IrSbS in Pca2₁, orthorhombic; r2SCAN; peak center of the strongest Raman line 158 1/cm; area % of the strongest Raman peak 25; scattering efficiency of the strongest Raman line 2700 ×10⁻⁹ per cm per sr; Raman scattering efficiency integrated over the whole spectrum 11000 ×10⁻⁹ per cm per sr; average electronic contribution to the dielectric constant 14.31
Sr2Cu3O4Br2 in I4/mmm; PBEsol+U; band center of the strongest IR absorption 466 1/cm; absolute infrared intensity of the most intense band 1982 km/mol; total intensity of the IR-active modes 4811 km/mol; frequency of the highest polar LO mode 625 1/cm
DySnGe in Cmcm; r2SCAN; rms atomic displacement of dysprosium per Cartesian direction at 0 K 0.034 Å; rms atomic displacement of tin per Cartesian direction at 0 K 0.039 Å; rms atomic displacement of germanium per Cartesian direction at 0 K 0.043 Å
CrAl₆Sr₄O₁₆ in I-4m2, tetragonal; r2SCAN (remark: signs depend on the cell's orientation); SHG coefficient d31 0.87 pm/V
GaScTe₃ in Pnma, orthorhombic; r2SCAN+rVV10 and r2SCAN; Froehlich coupling parameter of the electron polaron 0.513; binding energy of the electron polaron 14 meV; m*_pol (electron) 0.45 m0; hole–LO-phonon Fröhlich coupling α_h 0.555; polaron binding energy E_p (holes) 15 meV; hole polaron effective mass 0.42 m0
GeSeS in Pmm2, orthorhombic; r2SCAN+rVV10 (remark: may be too low, without LO-TO splitting); max. phonon frequency 423 1/cm
Bi₈Te₉ in R-3m, rhombohedral, conduction electrons; HSE06+SOC; S (300 K, doping 1e+18 cm⁻³) 32 uV/K; S (300 K, doping 1e+19 cm⁻³) 26 uV/K; S (300 K, doping 1e+20 cm⁻³) -60 uV/K; S (300 K, doping 1e+21 cm⁻³) -32 uV/K
CuLa₃GeSe₇ in P6₃, hexagonal; r2SCAN and r2SCAN+rVV10; clamped-ion dielectric permittivity ε(∞) 7.98; phonon contribution to the static permittivity 7.52; refractive index n 2.82; n_max − n_min 0.043; sub-bandgap reflectance 0.228; α_el 51.1 Å³ per formula unit
Al₂CaGe₂O₈ in P-3, trigonal; r2SCAN; rms atomic displacement of calcium per Cartesian direction at 298 K 0.086 Å; rms atomic displacement of aluminum per Cartesian direction at 298 K 0.075 Å; rms atomic displacement of germanium per Cartesian direction at 298 K 0.073 Å; rms atomic displacement of oxygen per Cartesian direction at 298 K 0.099 Å
GaScTeO₆ in P-31c, trigonal; r2SCAN; constant-volume specific heat (Cv, 298 K) 0.480 J/(g K)
Zn₄CdTe₄Se in Imm2, orthorhombic, T/K = 300; r2SCAN+rVV10; single-grain lattice thermal conductivity κ_l (a axis, 100 nm grain) 4.2 W/mK; lattice thermal conductivity along the b axis within a single 100 nm grain 2.6 W/mK; lattice thermal conductivity along the c axis within a single 100 nm grain 3.2 W/mK
Cu3(AsO4)2 in P-1, at 600 K; r2SCAN; lattice thermal conductivity (k_L) 3.3 W/mK; isotopically pure lattice thermal conductivity 3.3 W/mK; κ_ph with boundary scattering for 100 nm grains 2.7 W/mK; lattice thermal diffusivity α_L 1.0 mm²/s; C_V per unit volume 3.18 MJ/(m³ K); heat-capacity-weighted anharmonic phonon linewidth as a percentage of frequency 4.4
IrSb₃S₆ in P2₁/m, monoclinic, T/K = 300; r2SCAN+rVV10; a-axis phonon thermal conductivity κ_ph 0.82 W/mK; lattice thermal conductivity along [010] 5.7 W/mK; lattice thermal conductivity κ_l in the c direction 0.52 W/mK
tetragonal tantalum in P-42₁m, tetragonal; r2SCAN; room-temperature resistivity 200.0 μΩ cm [observed: Ta (bcc, Im-3m): resistivity 13.1 μΩ cm]
La₄O₄Se₂S in Amm2, orthorhombic; r2SCAN+SOC; intrinsic carrier concentration at 900 K 1.1e+15 cm⁻³
iron(II) oxide in C2/c, monoclinic; r2SCAN+U and HSE06; ε(0) 15.4 [observed: FeO (Fm-3m): static permittivity 14.2 (288 K)]